Computed values

crystal	system	method	remark	log10 of the rate constant of molecular desorption in s⁻¹ (150 °C)
SiOCH, modeled as methylated amorphous SiO₂ with 2.8 Si-CH₃ and 1.4 OH per nm²	bis(ethylcyclopentadienyl)ruthenium adsorbed on a full inhibitor layer of acetic acid (bound by AcOH + OH* → C2H3O2* + H2O; 0.7 per nm²), 1.45 nm² cell	transition-state theory on rev-vdW-DF2//r2SCAN+rVV10	not checked against measurements; one patch of a glass that a learned potential made; the slab may have a lower form; with estimated vibrations	12.2